When a LaOF(101) [P4/nmm]/MoS₂(0001) [P6₃/mmc] stack is calculated with r2SCAN+rVV10 with HSE06 band edges, the band offset VBM(LaOF) − VBM(MoS₂) is -0.932 eV and the band offset CBM(LaOF) − CBM(MoS₂) is 4.02 eV.

When a NaCl(100) [Fm3̄m]/K₂MgH₄(001) [I4/mmm] stack, lattice match 2 is calculated with r2SCAN+rVV10 with HSE06 band edges, the band offset VBM(NaCl) − VBM(K₂MgH₄) is -3.41 eV and the band offset CBM(NaCl) − CBM(K₂MgH₄) is -1.33 eV.

When a SrF₂(110) [Fm3̄m]/ScAlO₃(100) [Pnma] stack is calculated with r2SCAN+rVV10 with HSE06 band edges, the band offset VBM(SrF₂) − VBM(ScAlO₃) is -2.04 eV and the band offset CBM(SrF₂) − CBM(ScAlO₃) is 0.492 eV.

When an Al₂O₃(011̄2) [R3̄c]/YAlO₃(110) [Pnma] stack is calculated with r2SCAN+rVV10 with HSE06 band edges, the band offset VBM(Al₂O₃) − VBM(YAlO₃) is 0.599 eV and the band offset CBM(Al₂O₃) − CBM(YAlO₃) is 1.44 eV.

When a SnF₄(001) [I4/mmm]/MgF₂(100) [P4₂/mnm] stack is calculated with r2SCAN+rVV10 with HSE06 band edges, the band offset VBM(SnF₄) − VBM(MgF₂) is 0.687 eV and the band offset CBM(SnF₄) − CBM(MgF₂) is -3.40 eV.

When Fm-3m LiI(100) on R3c Ag3AsS3(11-20) is calculated with r2SCAN+rVV10 with HSE06 band edges, the band offset VBM(LiI) − VBM(Ag₃AsS₃) is -0.921 eV and the band offset CBM(LiI) − CBM(Ag₃AsS₃) is 2.27 eV.

We ran r2SCAN+rVV10 with HSE06 band edges on a MgNb₂O₆(100) [Pbcn]/Ta₂O₅(100) [C2/c] stack and found that its band offset VBM(MgNb₂O₆) − VBM(Ta₂O₅) is 0.558 eV and its band offset CBM(MgNb₂O₆) − CBM(Ta₂O₅) is 1.05 eV.

When a GaSb(110) [F4̄3m]/NaScO₂(101̄4) [R3̄m] stack is calculated with r2SCAN+rVV10 with HSE06 band edges, the band offset VBM(GaSb) − VBM(NaScO₂) is 2.76 eV and the band offset CBM(GaSb) − CBM(NaScO₂) is -2.42 eV.